Calculated properties

LDA run on AlAs4Ga4P (R3m, rhombohedral) finished: formation enthalpy = -0.4 eV atom⁻¹
PBEsol run on SSe2Sr3 (P-3m1, trigonal), +1% uniaxial deformation along [1-100], cell otherwise fixed finished: strain energy = 0.760 meV atom⁻¹, uniaxial stress (tension positive) = 0.842 GPa
PBEsol run on Cd5S2Se2Te (R3m) finished: formation enthalpy = -0.4 eV atom⁻¹
r²SCAN run on Cu2MnS3SiTe (Cm, monoclinic) (remark: not the ground state) finished: formation enthalpy = -0.6 eV atom⁻¹